Simulation summary

When oxygen-site sulfur (SO) in InGaZnO4 (IGZO) in #10 (Ga and Zn ordered in rows, charge +1, spin 1/2, on the O site with 2 Ga and 2 Zn at a mean 2.03 Å, about Cs symmetry, nucleus: In with 6 O at 2.14 to 2.24 Å, 4.64 Å from the atom with the most spin, mean of 2 alike) is calculated with DD-PBE0 on HSE06 geometries (remark: this charge is never the stable one), the e²Qq/h of ¹¹⁵In is 201 MHz and the N↑ − N↓ in the atom's Voronoi cell is 0.000 electrons.